Computed values

crystal & case & method & remark & result \\
\hline
O interstitial defect in amorphous InGaZnO4 & at a site where it rests at charge 0 as a peroxide ion, with O bonded to Ga at 2.04 Å, Zn at 2.16 Å, In at 2.27 Å, and O bonded to Ga at 2.06 Å, Ga at 2.15 Å, In at 2.42 Å & r²SCAN & a learned potential made the glass; not checked against measurements, and a related check on crystals missed; a single hole may be bound too weakly; one site in one model; includes a lasting rearrangement of the glass; a lower form of another sort isn't counted & (2-/1-) level's depth below the conduction band minimum 1.12 eV; (2-/1-) level relative to the valence band maximum 0.32 eV \\
reaction Al(CH3)3* → Al(CH3)2* + CH3* on Al/Co-terminated CoAl(110) precovered with 6.6 CH3 per nm² & supercell area of 0.91 nm² & r2SCAN+rVV10//rev-vdW-DF2 & this method puts whole depositions too far uphill; the layer rearranges into a higher form than its reference, and a lower one may exist; an adsorbed state may be short-lived; the slab's lower magnetic state isn't used & ΔE_rxn (species adsorbed separately) 0.00 eV \\